* TlInBr2Cl [P1]: PBEsol mean electronic relative permittivity 5.152, long-wavelength refractive index (mean over directions) 2.270
* CsRb2TlCl4 [I4/mmm]: r2SCAN+D3(BJ)-ATM mean electronic relative permittivity 2.681, long-wavelength refractive index (mean over directions) 1.637, birefringence (extraordinary less ordinary index) -0.009
* rhombohedral potassium hydrogen difluoride (KHF2) [R-3m, No. 166]: LDA mean electronic relative permittivity 1.724, long-wavelength refractive index (mean over directions) 1.313, birefringence (extraordinary less ordinary index) 0.040 [experimental value: KHF2 (I4/mcm): refractive index = 1.327 (at 589 nm, least principal value)]
* tetragonal NaInSe2 [I-42d, No. 122]: r²SCAN mean electronic relative permittivity 4.815, long-wavelength refractive index (mean over directions) 2.194